When HfSi₄TiW₂ (space group Pm) is calculated with HSE, the D(E) averaged from about 0.4 eV below to about 0.4 eV above EF is 0.222 states/eV per atom.
When a neutral H interstitial in Au₄Cu (space group C2/m) (supercell size: 30 atoms) is calculated with LDA, the D(E) averaged from about 0.4 eV below to about 0.4 eV above EF is 0.272 states/eV per atom.
We ran HSE on a neutral Si-on-Sn antisite defect (next to 1 Ge, 2 Si and 1 Sn) in ordered Sn₀.₂₅Ge₀.₆₂₅Si₀.₁₂₅ (space group Cm) (supercell size: 32 atoms) and found that its D(E) averaged from about 0.4 eV below to about 0.4 eV above EF is 0.027 states/eV per atom.
We ran LDA on Au₃Ga₄Sr (space group P4/mmm) and found that its D(E) averaged from about 0.4 eV below to about 0.4 eV above EF is 0.358 states/eV per atom.
We ran GGA-PBEsol on a Cd dopant on an In site (next to 11 Au and 1 In) in Au₈In₃ (space group C2/m) (1 in every 9 substituted) and found that its D(E) averaged from about 0.4 eV below to about 0.4 eV above EF is 0.277 states/eV per atom.
We ran r2SCAN+SOC on a neutral Bi-on-Cu antisite defect (4-fold site) in BiCu₇O₁₂ (space group Im-3) (supercell size: 40 atoms) and found that its D(E) averaged from about 0.4 eV below to about 0.4 eV above EF is 0.350 states/eV per atom.
When a Ru dopant on a Hf site in GeHf₂ (space group I4/mcm) (1 in every 16 substituted) is calculated with HSEsol, the D(E) averaged from about 0.4 eV below to about 0.4 eV above EF is 0.364 states/eV per atom.
When Ba₂InZn (space group I4/mmm) is calculated with optB88-vdW, the D(E) averaged from about 0.4 eV below to about 0.4 eV above EF is 0.725 states/eV per atom.